## TiTaNiAl9 in No. 42
revTPSS results
density of states within about 0.4 eV of the Fermi energy: 0.482 states/eV per atom

## Pt8Ge3Si5 in No. 6, ε_biax = -0.5% in the (001) plane
PBEsol results
density of states within about 0.4 eV of the Fermi energy: 0.255 states/eV per atom
energy relative to the unstrained structure: 0.626 meV per atom
mean in-plane stress (negative in compression): -1.318 GPa

## Mo3ReS5Se3 in No. 156, ε_biax = -1.6% in the (0001) plane
PBE results
remark: doubtful: the cells may be in different spin or electronic states, so their differences needn't come from the stated change
density of states within about 0.4 eV of the Fermi energy: 0.251 states/eV per atom

## HfVO4 in No. 7, pressurized to 4 GPa
PBE results
density of states within about 0.4 eV of the Fermi energy: 0.334 states/eV per atom
spin polarization P close to the Fermi level: 99.42 %
highest spin moment of any atom: 0.971 Bohr magnetons

## sigma-Ta2Al in P42/mnm
PBE results
density of states within about 0.4 eV of the Fermi energy: 0.633 states/eV per atom

## Nb5C6 in P63/mcm, on the lattice of Nb5N6
rev-vdW-DF2 results
density of states within about 0.4 eV of the Fermi energy: 0.390 states/eV per atom

## Mn4Zn3Pd in Im-3m
WC results
density of states within about 0.4 eV of the Fermi energy: 0.636 states/eV per atom
highest spin moment of any atom: 3.401 Bohr magnetons

## NbW2CN2 in No. 156, pressurized to 2 GPa
LDA results
density of states within about 0.4 eV of the Fermi energy: 0.511 states/eV per atom

## V2TaNbO8 in No. 12, uniaxial strain ∥ [100]: +3%
PBE results
density of states within about 0.4 eV of the Fermi energy: 0.508 states/eV per atom
spin polarization P close to the Fermi level: 86.86 %
highest spin moment of any atom: 1.679 Bohr magnetons
energy relative to the unstrained structure: 4.112 meV per atom
axial stress under uniaxial loading (tensile positive): 4.233 GPa

## Nb2S3Te in No. 31
optB86b-vdW results
density of states within about 0.4 eV of the Fermi energy: 0.663 states/eV per atom

## LaAl2B in No. 180, uniaxial strain ∥ [11-20]: -1%
PBEsol results
density of states within about 0.4 eV of the Fermi energy: 0.480 states/eV per atom

## TaNbMo2C2 in P3m1, P3m1 order with 30% unlike pairs
PBE results
density of states within about 0.4 eV of the Fermi energy: 0.383 states/eV per atom

## CsCl-type MnPd, +2% strain along the [001] axis, no transverse cell relaxation
PBEsol results
density of states within about 0.4 eV of the Fermi energy: 0.586 states/eV per atom
highest spin moment of any atom: 3.813 Bohr magnetons
energy relative to the unstrained structure: 0.815 meV per atom
axial stress under uniaxial loading (tensile positive): 1.351 GPa
lab value: unstrained MnPd (CuAuI type, P4/mmm): ordered moment 4.4 μB (for Mn, 298 K, neutron diffraction)

## Hf4CN2 in No. 67, pressurized to 10 GPa
PBEsol results
density of states within about 0.4 eV of the Fermi energy: 0.458 states/eV per atom

## Sn3PbGe4Si4 in Cm, +0.5% uniaxial strain along [010]
vdW-DF-C09 results
density of states within about 0.4 eV of the Fermi energy: 0.058 states/eV per atom

## NbWV2O8 in Cmm2
WC results
density of states within about 0.4 eV of the Fermi energy: 0.431 states/eV per atom
spin polarization P close to the Fermi level: 10.74 %
highest spin moment of any atom: 1.391 Bohr magnetons

## Ti6SeS5 in No. 187, ε_biax = -1.5% in the (0001) plane
PW91 results
density of states within about 0.4 eV of the Fermi energy: 0.503 states/eV per atom

## TiTaMoAl9 in Fmm2
RPBE results
density of states within about 0.4 eV of the Fermi energy: 0.263 states/eV per atom

## CrVSe4 in No. 74
PBE results
density of states within about 0.4 eV of the Fermi energy: 0.683 states/eV per atom
spin polarization P close to the Fermi level: 64.83 %
highest spin moment of any atom: 2.534 Bohr magnetons

## Bi2S in P-3m1
PBE+D3(BJ) results
density of states within about 0.4 eV of the Fermi energy: 0.363 states/eV per atom

## TiMo2Ni9 in No. 160, +1% strain along the [0001] axis, no transverse cell relaxation
PBE results
density of states within about 0.4 eV of the Fermi energy: 0.858 states/eV per atom

## SbGaAs2 in No. 8
SCAN results
density of states within about 0.4 eV of the Fermi energy: 0.266 states/eV per atom

## Fe3PtNi8 in No. 12
r2SCAN results
density of states within about 0.4 eV of the Fermi energy: 0.592 states/eV per atom
spin polarization P close to the Fermi level: -51.29 %
highest spin moment of any atom: 3.203 Bohr magnetons

## MnFe2CoPt8 in No. 25
WC results
density of states within about 0.4 eV of the Fermi energy: 0.826 states/eV per atom
spin polarization P close to the Fermi level: -19.06 %
highest spin moment of any atom: 3.699 Bohr magnetons